{"compound": "(010)-oriented monoclinic Ba2MnB2O6 surface", "space_group": "No. 12", "system": "8.0-Å-thick slab", "method": "r2SCAN+rVV10", "remark": "not the ground state", "highest spin magnetic moment among all atomic sites [μ_B]": 4.357}
{"compound": "(001)-oriented monoclinic VNbO4 surface", "space_group": "No. 12", "system": "12.5-Å-thick slab", "method": "HISS", "highest spin magnetic moment among all atomic sites [μ_B]": 1.627}
{"compound": "CaMnOS", "space_group": "Cmc21", "system": "(100) surface, 7.5 Å film", "method": "DFT-r2SCAN", "remark": "not the ground state", "highest spin magnetic moment among all atomic sites [μ_B]": 4.091}
{"compound": "(11-20)-oriented trigonal InMnGaF6 surface", "space_group": "No. 149", "system": "8.1-Å-thick slab", "method": "DFT-PBEsol", "highest spin magnetic moment among all atomic sites [μ_B]": 4.328}
{"compound": "(101)-oriented tetragonal PrZnSbO surface", "space_group": "No. 129", "system": "7.5-Å-thick slab", "method": "DFT-PBEsol", "highest spin magnetic moment among all atomic sites [μ_B]": 1.956}
{"compound": "VTaO4", "space_group": "P21/c", "method": "r2SCAN+D3(BJ)", "highest spin magnetic moment among all atomic sites [μ_B]": 1.649}
{"compound": "orthorhombic NdBr3", "space_group": "No. 63", "method": "rVV10+SOC", "highest spin magnetic moment among all atomic sites [μ_B]": 2.883, "max. abs. orbital moment on a single atom [μ_B]": 1.101}
{"compound": "orthorhombic SmScO3", "space_group": "No. 62", "method": "DFT-r2SCAN", "highest spin magnetic moment among all atomic sites [μ_B]": 4.921}
{"compound": "monoclinic Ca2Ta2O7", "space_group": "No. 12", "system": "molybdenum replacing tantalum, site fraction 1/6", "method": "DFT-PBEsol", "remark": "doubtful: two programs disagree under PBEsol", "highest spin magnetic moment among all atomic sites [μ_B]": 0.468}
{"compound": "trigonal Mo8Cr4S8AsSe15", "space_group": "No. 156", "method": "DFT (LDA)", "remark": "doubtful", "highest spin magnetic moment among all atomic sites [μ_B]": 0.106}
{"compound": "Cu2MoCl6", "system": "sheet", "method": "DFT-PBEsol", "highest spin magnetic moment among all atomic sites [μ_B]": 1.509}
{"compound": "CoIn2Te4", "space_group": "C2", "method": "DFT-r2SCAN", "highest spin magnetic moment among all atomic sites [μ_B]": 2.330}